1. amorphous SiO2 with 4.1 OH per nm², reaction O-[C2H6ClSi]* + Hf(NMe2)4 → O-Hf(NMe2)3* + [C2H6ClSi]NMe2 (Hf(NMe2)4 = tetrakis(dimethylamido)hafnium) at a full inhibitor layer of dichlorodimethylsilane (bound by SiMe2Cl2 + H* → SiC2H6Cl* + HCl; 2.8 per nm²), less one molecule per cell,, 1.45 nm² cell, gas at 10 Pa: transition-state theory on rev-vdW-DF2//r²SCAN+rVV10 (remark: not checked against measurements; from a constrained structure, not a true saddle; one patch of a glass that a learned potential made; the slab has a lower form; the true top may be higher; with estimated vibrations) common logarithm of the forward reaction rate coefficient (per second, from the adsorbed state) at 250 °C 0.7